A (10-10) slab of MgPtSn [P-62m] (10.7 Å film) was studied in MS-PBEl (remark: doubtful: it includes the strain energy of another functional's geometry), where its γ_surf equals 1.2 J m⁻².

Within HSE06, a (110) slab of ScTa4Fe5 [P4/mmm] (4.3 Å film) (remark: doubtful: it includes the strain energy of another functional's geometry) is found to have a γ_surf of 2.3 J m⁻².

The (010) surface of LaIrIn2 [Cmcm] (15.3 Å film) was studied in HSE06 (remark: doubtful: it includes the strain energy of another functional's geometry), where its γ_surf equals 0.9 J m⁻².

Within PET-OMat-S (machine-learned potential), the (10-10) surface of TiCoGe [P63mc] (3.4 Å film) is found to have a γ_surf of 2.1 J m⁻².

A (110) slab of FeRh2Al3 [P4/mmm] (8.3 Å film) was studied in PBEsol, where its γ_surf equals 2.3 J m⁻².

The (10-10) surface of MgLaIr2Ge2 [P-3m1] (7.5 Å film) was studied in PBEsol, where its γ_surf equals 1.7 J m⁻².

A (100) slab of V3W3Mo2 [Immm] (6.1 Å film) was studied in PET-OMAD-S (machine-learned potential) (remark: doubtful: the cells may differ in a second way, such as a distortion that only some of them made, so their differences needn't come from the stated change), where its γ_surf equals 3.5 J m⁻².

The (100) surface of Nb5W4 [I4/mmm] (9.7 Å film) was studied in SevenNet-l3i5 (machine-learned potential), where its γ_surf equals 4.0 J m⁻².

Within r2SCAN+D3(BJ)-ATM, a (110) slab of Ba4PtAg2 [C2/m] (4.5 Å film) is found to have a γ_surf of 0.6 J m⁻².

A (11-20) slab of YSc2N [R-3m] (4.9 Å film) was studied in HSE06 (remark: doubtful: it includes the strain energy of another functional's geometry), where its γ_surf equals 1.3 J m⁻².

Within PBEsol, a (110) slab of FePd2Zn [P4/mmm] (5.9 Å film) is found to have a γ_surf of 1.8 J m⁻².

The (10-11) surface of Rh2Co3 [R-3m] (11.2 Å film) was studied in r2SCAN, where its γ_surf equals 2.4 J m⁻².

Within PBEsol, a (010) slab of SrYCuSe3 [P2_1/m] (8.1 Å film) is found to have a γ_surf of 0.8 J m⁻².

The (110) surface of MnCo5 [P4/mmm] (3.4 Å film) was studied in HSE03 (remark: doubtful: it includes the strain energy of another functional's geometry), where its γ_surf equals 1.5 J m⁻².

A (10-10) slab of SnBr2 (tin(II) bromide) [P6_3/m] (14.3 Å film) was studied in LDA (remark: doubtful: it includes the strain energy of another functional's geometry), where its γ_surf equals 0.1 J m⁻².

Within r2SCAN+rVV10, a (100) slab of ordered AlAs0.2Sb0.8 [Imm2] (4.3 Å film) (remark: doubtful: it includes the strain energy of another functional's geometry) is found to have a γ_surf of 0.6 J m⁻².

Within PBEsol, a (100) slab of LaPdGeN [P4/nmm] (5.9 Å film) is found to have a γ_surf of 1.2 J m⁻².

A (0001) slab of Pt8Ag [P-31m] (13.6 Å film) was studied in r2SCAN, where its γ_surf equals 1.6 J m⁻².

A (100) slab of CaPd2InGa [P4/nmm] (8.7 Å film) was studied in HSE06 (remark: doubtful: it includes the strain energy of another functional's geometry), where its γ_surf equals 0.9 J m⁻².

A (010) slab of Ba2ZnAl2 [Immm] (13.7 Å film) was studied in HISS+SOC (remark: doubtful: it includes the strain energy of another functional's geometry), where its γ_surf equals 0.7 J m⁻².

Within LDA, a (10-10) slab of MgTiN2 [R-3m] (6.1 Å film) (remark: doubtful: it includes the strain energy of another functional's geometry) is found to have a γ_surf of 3.8 J m⁻².

A (110) slab of TiAuAl [F-43m] (6.4 Å film) was studied in r2SCAN, where its γ_surf equals 2.0 J m⁻².

Within r2SCAN, a (10-11) slab of CoNi4 [R-3m] (6.3 Å film) is found to have a γ_surf of 2.6 J m⁻².

A (010) slab of Zr2PtGe [P2_1/m] (5.9 Å film) was studied in r2SCAN+SOC, where its γ_surf equals 1.9 J m⁻².

A (010) slab of K2PdS2 [Cmc2_1] (11.5 Å film) was studied in HSE06, where its γ_surf equals 0.5 J m⁻².

Within HISS, a (100) slab of LiCl2 [P-1] (10.5 Å film) (remark: doubtful: it includes the strain energy of another functional's geometry) is found to have a γ_surf of 0.1 J m⁻².

Within PBEsol, a (100) slab of ScPtIn2 [I4/mmm] (9.0 Å film) is found to have a γ_surf of 1.0 J m⁻².

A (110) slab of Ge3C2 [Imm2] (8.1 Å film) was studied in SevenNet-l3i5 (machine-learned potential), where its γ_surf equals 1.4 J m⁻².

A (10-10) slab of NiRhF6 [R-3] (5.7 Å film) was studied in r2SCAN, where its γ_surf equals 0.6 J m⁻².

Within PBEsol, the (10-10) surface of CaPtGe [P-62m] (6.1 Å film) is found to have a γ_surf of 1.0 J m⁻².

Within MACE-MPA-0 (machine-learned potential), a (010) slab of MgHg4SeTe4 [Imm2] (6.8 Å film) is found to have a γ_surf of 0.2 J m⁻².

Within PBEsol, a (110) slab of Ag3Cu [P4/mmm] (6.0 Å film) is found to have a γ_surf of 1.2 J m⁻².